DFT results

Formula & Symmetry & System & Method & Remark & Result \\
\hline
SiC & No. 160 & P-for-Si substitution, biaxial ε$_{∥}$ = -1% on (111), doping level 1/16 & PBE+D3(BJ) & doubtful & net spin moment of the cell 0.000 μB; largest spin moment on one atom 0.000 μB \\
WVS4 & #187 & Br atom occupying a S lattice site (Br_S) (next to 3 V), with 25% bromine & vdW-DF-C09 & - & net spin moment of the cell 0.000 μB; largest spin moment on one atom 0.000 μB \\
WMoO$_{6}$ & No. 99 & vanadium-for-W substitution, 1-in-4 replacement & AM05+U & doubtful & net spin moment of the cell 0.102 μB; largest spin moment on one atom 0.009 μB \\
sulvanite Cu$_{3}$NbS$_{4}$ & - & neutral Nb antisite on the Cu site, 32 atoms/cell & PBEsol & - & net spin moment of the cell 1.931 μB; largest spin moment on one atom 0.732 μB \\
LiCrO$_{2}$ & No. 12 & neutral Li vacancy, 32 atoms/cell & WC & doubtful & net spin moment of the cell 0.112 μB; largest spin moment on one atom 2.599 μB \\
α-Ga$_{2}$O$_{3}$ & No. 167 & As-for-O substitution, 8.33% As substitution & TPSS & - & net spin moment of the cell 1 μB; largest spin moment on one atom 0.341 μB \\
CsVBr$_{3}$ & No. 194 & neutral Cs vacancy, 30 atoms/cell & r²SCAN+D3(BJ) & not the ground state & net spin moment of the cell 17 μB; largest spin moment on one atom 2.441 μB \\
BiInSe$_{3}$ & - & Ca-for-In substitution in a sheet, biaxial ε$_{∥}$ = -0.8%, doping level 1 in 7 & PBE & doubtful & net spin moment of the cell 0.980 μB \\
gahnite (ZnAl$_{2}$O$_{4}$) & - & neutral interstitial H, 28 atoms/cell & LDA & - & net spin moment of the cell 1 μB; largest spin moment on one atom 0.422 μB \\
In$_{2}$AlP$_{2}$As & No. 156 & neutral In vacancy (next to 1 As and 3 P), 24 atoms/cell & PBEsol & doubtful & net spin moment of the cell 0.003 μB; largest spin moment on one atom 0.001 μB \\
Hf$_{3}$ZrO$_{8}$ & No. 25 & In-for-Hf substitution (site 2 of 2), 1-in-6 replacement & PBEsol & doubtful: the moment doesn't fit the electron count, so bands are partly filled on this k-mesh & net spin moment of the cell 0.839 μB; largest spin moment on one atom 0.114 μB \\
GeSi$_{3}$O$_{8}$ & No. 5 & B-for-Si substitution (site 1 of 2), 1-in-6 replacement & PBEsol & - & net spin moment of the cell 1 μB; largest spin moment on one atom 0.200 μB \\
WMo$_{3}$S$_{8}$ & No. 25 & neutral Mo vacancy (site 2 of 3), 24 atoms/cell & B3LYP & doubtful & net spin moment of the cell 0.500 μB; largest spin moment on one atom 0.225 μB \\
Ga$_{2}$S$_{2}$Te & No. 109 & Pb-for-Ga substitution, 1-in-12 replacement & PBE & - & net spin moment of the cell 1 μB; largest spin moment on one atom 0.177 μB \\
AgNO$_{3}$ & No. 161 & Cd-for-Ag substitution, 12.5% Cd substitution & PBEsol & doubtful: the moment doesn't fit the electron count, so bands are partly filled on this k-mesh & net spin moment of the cell 0.700 μB; largest spin moment on one atom 0.038 μB \\
YScAl4N6 & Cm & Ge substituting for N (site 2 of 4), 1 in 18 & RPBE & - & net spin moment of the cell 1 μB; largest spin moment on one atom 0.145 μB \\
chalcopyrite CuInSe$_{2}$ & No. 122 & neutral Cu antisite on the Se site, 32 atoms/cell & PBEsol & doubtful & net spin moment of the cell 0.465 μB; largest spin moment on one atom 0.042 μB \\
RbYF$_{4}$ & No. 166 & Zr-for-Y substitution, 1-in-4 replacement & PBEsol & - & net spin moment of the cell 1 μB \\
Al$_{3}$BN$_{4}$ & No. 36 & neutral interstitial Cu, 32 atoms/cell & r²SCAN & - & net spin moment of the cell 1 μB; largest spin moment on one atom 0.064 μB \\
InGaP$_{2}$ & No. 160 & Cd-for-In substitution (site 1 of 2), 1-in-8 replacement & PBEsol & doubtful & net spin moment of the cell 0.317 μB; largest spin moment on one atom 0.030 μB \\
Mg2B2O5 & P-1 & N substituting for O (site 1 of 5), 10% N & PBE & - & net spin moment of the cell 1 μB \\
TaVO$_{5}$ & No. 25 & N-for-O substitution (site 3 of 6), 10% N substitution & PBE & - & net spin moment of the cell 0.905 μB; largest spin moment on one atom 0.439 μB \\
AlBN$_{2}$ & No. 156 & neutral B vacancy (site 2 of 2), -2% biaxial strain in the (0001) plane of the ordered structure, 32-atom supercell & PBEsol+D3(BJ) & - & net spin moment of the cell 1 μB; largest spin moment on one atom 0.324 μB \\
Li$_{7}$VAs$_{4}$ & No. 15 & Ge-for-As substitution (site 2 of 2), 1-in-8 replacement & PBEsol & doubtful & net spin moment of the cell 0.412 μB; largest spin moment on one atom 0.042 μB \\
CrMoCN & No. 25 & neutral Mo antisite on the Cr site, 32 atoms/cell & PBE & doubtful & net spin moment of the cell 0.948 μB \\
In$_{2}$Al$_{2}$AsPSb$_{2}$ & No. 25 & Sn-for-Al substitution (next to 2 P and 2 Sb), 25% Sn substitution & PBE+D3 & doubtful & net spin moment of the cell 0.468 μB; largest spin moment on one atom 0.126 μB \\
PbTi$_{2}$SnO$_{6}$ & No. 99 & F-for-O substitution (1-fold site), 16.7% F substitution & WC & - & net spin moment of the cell 0.921 μB; largest spin moment on one atom 0.550 μB \\
Sr$_{2}$HfTiO$_{6}$ & No. 87 & P-for-O substitution (4-fold site), 1-in-24 replacement & revTPSS & - & net spin moment of the cell 1 μB; largest spin moment on one atom 0.318 μB \\
arsenopyrite (FeAsS) & - & Sn-for-As substitution, 8.33% Sn substitution & PBEsol & doubtful & net spin moment of the cell 0.469 μB; largest spin moment on one atom 0.148 μB \\
YN & No. 194 & O-for-N substitution, 1-in-24 replacement & AM05 & doubtful & net spin moment of the cell 0.274 μB; largest spin moment on one atom 0.010 μB \\
SnGe2SiO8 & Cmm2 & Bi substituting for Ge (site 1 of 2), 1 in 4 & PBE & doubtful & net spin moment of the cell 0.130 μB; largest spin moment on one atom 0.029 μB \\
ZnSnN$_{2}$ & No. 160 & neutral Sn vacancy, 28 atoms/cell & PBEsol & doubtful: the moment doesn't fit the electron count, so bands are partly filled on this k-mesh & net spin moment of the cell 1.7 μB; largest spin moment on one atom 0.703 μB \\